monoclinic K2In3GaBr6 (C2/m); r2SCAN + SOC; electronic band gap at the r2SCAN+SOC level 2.21 eV